First-principles data

Ag-Cu-Zn compound AgCuZn$_{2}$ [I$\bar{4}$m2] / DFT (PBEsol) (remark: doubtful) / ω$_{p}$ ∥ c 6.785 eV
Sr-Al compound SrAl [R$\bar{3}$m] / DFT (PBEsol) (remark: doubtful) / ω$_{p}$ ∥ c 1.907 eV
Ta-Hf-W compound TaHfW$_{3}$ [I4mm], cell parameters taken from TaNbW$_{3}$ / r2SCAN meta-GGA (remark: doubtful) / ω$_{p}$ ∥ c 5.498 eV
V2Te [I4/mmm] / r2SCAN meta-GGA (remark: doubtful: two programs disagree under PBEsol) / ω$_{p}$ ∥ c 4.393 eV / out-of-plane (c-axis) ρλ product 11.03 10⁻¹⁶ Ω m²
NbPdS$_{2}$ (niobium palladium sulfide) [R$\bar{3}$m] / r2SCAN meta-GGA (remark: doubtful) / ω$_{p}$ ∥ c 1.902 eV / out-of-plane (c-axis) ρλ product 67.15 10⁻¹⁶ Ω m²
MgZr3 [I4/mmm] / r2SCAN meta-GGA (remark: doubtful) / ω$_{p}$ ∥ c 2.378 eV
Mg-Sc-Au compound MgScAu$_{2}$ [P4/mmm] / SOGGA / ω$_{p}$ ∥ c 6.854 eV / bulk resistivity × MFP, directional mean 9.472 10⁻¹⁶ Ω m² / ρ$_{0λ}$ within the basal plane 10.48 10⁻¹⁶ Ω m² / out-of-plane (c-axis) ρλ product 7.942 10⁻¹⁶ Ω m² / total energy with respect to the Fm$\bar{3}$m structure 30.79 meV atom⁻¹ / VRH Poisson's ratio 0.336
SrMgGa2 [R3m] / r2SCAN meta-GGA (remark: doubtful) / ω$_{p}$ ∥ c 4.442 eV
LaZrCu2Ga2 [P-6m2] / DFT (PBEsol) (remark: doubtful: two programs disagree under PBEsol) / ω$_{p}$ ∥ c 2.328 eV
CaPdN (calcium palladium nitride) [P4$_{2}$/mmc] / DFT (PBEsol) (remark: doubtful: two programs disagree under PBEsol) / ω$_{p}$ ∥ c 1.163 eV / out-of-plane (c-axis) ρλ product 247.1 10⁻¹⁶ Ω m²
Y$_{2}$AuCuGe$_{2}$ (yttrium gold copper germanide) [P3m1] / DFT (PBEsol) (remark: doubtful) / ω$_{p}$ ∥ c 1.045 eV / out-of-plane (c-axis) ρλ product 161.2 10⁻¹⁶ Ω m²
Hf-Nb-Zn compound Hf$_{2}$NbZn [P4/mmm] / DFT (PBEsol) (remark: doubtful) / ω$_{p}$ ∥ c 4.023 eV
BaAgSiGe$_{2}$ [I4mm] / r2SCAN meta-GGA (remark: doubtful) / ω$_{p}$ ∥ c 2.179 eV / out-of-plane (c-axis) ρλ product 67.60 10⁻¹⁶ Ω m²
Ga$_{2}$NAs [P3m1] / r2SCAN meta-GGA (remark: doubtful) / ω$_{p}$ ∥ c 1.791 eV / out-of-plane (c-axis) ρλ product 103.7 10⁻¹⁶ Ω m²
Ba2NiAuAs2 [P-6m2] / DFT (PBEsol) (remark: doubtful) / ω$_{p}$ ∥ c 0.314 eV
Ti$_{2}$ZnSi (titanium zinc silicide) [P4/mmm] / DFT (PBEsol) (remark: doubtful) / ω$_{p}$ ∥ c 2.918 eV / out-of-plane (c-axis) ρλ product 28.22 10⁻¹⁶ Ω m²